Calculations on the reaction O-AlBr2* + H2O → O-AlBr(OH)* + HBr (co-reactant's ligand exchange; following O-H* + AlBr3 → O-AlBr2* + HBr; the grafted Al is bonded to one O and one OH of the surface) on α-cristobalite SiO2(101) with 4.9 single silanols per nm² (1.63 nm² cell) with RPBE//r²SCAN+rVV10 (remark: not checked against measurements; includes a rearrangement of the surface) yield a reactant adsorption energy (negative if bound) of -0.80 eV. Calculations on a Si atom (bonded to 1 P at 2.33 Å, 2 Si at 2.37 to 2.39 Å and 1 Ge at 2.41 Å; bonded to the added P; 4.5 Å into the Si0.75Ge0.25 from the Si0.75Ge0.25/SiO2 interface at the channel's upper face) at P on Si's site with added H (charge 0; 1.9 Å into the Si0.75Ge0.25 from the Si0.75Ge0.25/SiO2 interface at the channel's upper face) in a stack of Si0.75Ge0.25(001) channel strained to Si with HfO2/SiO2 as gate dielectric with HSE06 ΔSCF (remark: atoms' shifts narrowly missed their lab check; one small model of the interface; the alloy is an ordered stand-in; the frozen core made Si's shifts 12% too large in test molecules) yield a ΔBE(Si 2p) vs. the interior average of defect-free Si0.75Ge0.25 of 0.70 eV. With HSE, we obtain for a complex of substitutional calcium on the hafnium site and a vacancy on the oxygen sublattice in monoclinic hafnium oxide (charge +1, spin 1/2, on the O site with 3 Hf at a mean 2.08 Å, about C1 symmetry, nucleus: Ca with 6 O at 2.20 to 2.32 Å, part of the defect, 2.26 Å from the atom with the most spin) (remark: this charge is never the stable one; the isotropic part lacks core polarization) an isotropic ⁴³Ca hyperfine coupling a of 2.30 MHz and an anisotropic ⁴³Ca hyperfine constant b (A∥ = a + 2b) of -0.66 MHz. Calculations on an ordered monolayer of the alkyne C14H26 (C-H* + R-C≡CH → C-CH=CHR*, R = dodecyl) on diamond(111), with one H on each top C atom (5.21 molecules per nm², 2 per cell) with r²SCAN+rVV10 on rev-vdW-DF2 geometries (remark: this kind of calculation missed its lab check; such changes were mostly too negative) yield a work function change upon coating (vacuum level shift, no band bending) of -0.37 eV. With rev-vdW-DF2, we obtain for an ordered monolayer of the carboxylic acid C7H5F9O2 (R-COOH → RCOO* + H*, R = 1H,1H,2H,2H-perfluorohexyl, H* on a surface anion) on clean AlN(10-10) (coverage 2.59 molecules nm⁻², 2 per surface cell) (remark: this kind of calculation missed its lab check; such changes were mostly too negative) a work function change upon coating (vacuum level shift, no band bending) of -0.12 eV. Calculations on substitutional beryllium on the silicon site in 3C-silicon carbide (F-43m, cubic) (3C polytype, charge 0, spin 1, about C2v symmetry, nucleus: Si with 4 C at 1.86 to 1.89 Å, 3.66 Å from the atom with the most spin, mean of 2 alike) with DD-PBE0 on HSE06 geometries yield a net spin within the atom's Voronoi cell of 0.000 electrons. With HISS + transition-state theory with a kT/h prefactor, we obtain for •C(C)_3 defect near the interface of SiO2 on diamond(111) (0.7 Å into the diamond from interface 2, total charge 0, reaction: C• + H2 → C-H + H) (remark: one path at one site in one model; not checked against measurements) an order of magnitude, log10(k/s⁻¹), of the forward rate with zero-point vibrational energy correction at 125 °C of 6.6, an order of magnitude, log10(k/s⁻¹), of the forward rate with zero-point vibrational energy correction at 400 °C of 9.4, a decadic logarithm of the ZPVE-corrected rate constant of the reverse reaction in s⁻¹ at 125 °C of 5.7 and a decadic logarithm of the ZPVE-corrected rate constant of the reverse reaction in s⁻¹ at 400 °C of 8.9. Calculations on diffusion of the Si self-interstitial along the coincidence interface of Pnma NiSi(010) with Ta-terminated WC-type TaN(0001) (5:19 heterointerface supercell, azimuthal angle 7.4°, misfit strain of 3.5% and -3% accommodated in TaN) with GGA-PBEsol (remark: the same calculation in r2SCAN missed its lab check; an idealized interface; may depend on the cell's width; the defect's lowest form includes an antisite, and might come apart) yield an E_segr vs the same defect in bulk NiSi (<0 = bound) of -2.62 eV. With rev-vdW-DF2 with HSE06 band edges, we obtain for the manganese interstitial in HfZrO4 (HZO) (Cmmm, orthorhombic) (using elemental reference phases for the atomic chemical potentials) (remark: a lower state may be missing; not checked against measurements) a formation energy with the Fermi level at midgap of 0.80 eV and a stable charge state q at midgap E_F of 3 e. With harmonic transition-state theory on rev-vdW-DF2, we obtain for the fragmentation of surface-bound Rh(cyclo[C(CHCH3)CHCHCHCH])(chd) into Rh(chd) and cyclo[C(CHCH3)CHCHCHCH] adsorbates on rhodium (111) (chd: 1,3-cyclohexadiene) (remark: this method missed its lab check on barriers) a log10 of the backward rate constant in site⁻¹ s⁻¹ at 300 °C and unit coverages of 3.6. With RPBE on rescaled r²SCAN geometries, we obtain for P migration by the interstitial mechanism in PtAl2 (Fm-3m) (at rest P takes a site of Pt and pushes that atom out) (remark: not checked against measurements; the lowest interstitial has a host atom off its site, which may take a high barrier to reach; in the undisturbed crystal it would dissolve less, bind to vacancies much more strongly and perhaps move faster; reaching this path from the most stable site may cost more) a migration barrier for 3D diffusion without ZPE correction of 1.88 eV and a 3D diffusion barrier with r2SCAN zero-point correction of 1.88 eV. With CCSD(T)//ωB97X-D3(BJ), we obtain for the gas-phase dissociative ionization e⁻ + Y(OMe)3 → Y(OMe)2⁺ + OCH3 + 2 e⁻ (remark: not checked against measurements) a thermochemical reaction threshold ΔE(0 K) of 10.31 eV.